compound & system & theory & remark & A_iso(¹⁷O) [MHz] & principal ¹⁷O hyperfine coupling constant of smallest magnitude [MHz] & principal ¹⁷O hyperfine coupling constant of intermediate magnitude [MHz] & largest-magnitude principal value of the ¹⁷O hyperfine tensor [MHz] \\
\hline
amorphous InGaZnO4 of low density (5.24 g/cm³) & O atom (neighbours Ga at 1.83 Å (which has 3 O), In at 2.15 Å (5 O), In at 2.17 Å (5 O); 2.78 Å from the defect) at an O vacancy (charge +1; the missing O was bonded to 2 Ga and 2 Zn; nearest metals Ga at 1.7 Å, Zn at 2.1 Å, Zn at 2.3 Å, Ga at 2.6 Å and Zn at 3.5 Å) & DFT-r2SCAN & not checked against measurements; a learned potential made the glass; the structure isn't a minimum in HSE06; this form is never the stable one in HSE06 & -64.5 & -53.8 & -54.3 & -85.6 \\